compound	symmetry	functional	remark	mixing energy relative to Cs$_3$Na$_3$As$_2$ and Cs$_3$K$_3$As$_2$ in the R-3m structure [meV/atom]
Cs3KNa2As2	C2/m	r2SCAN meta-GGA	doubtful: the cell and its end members may not have kept one structure	-11.55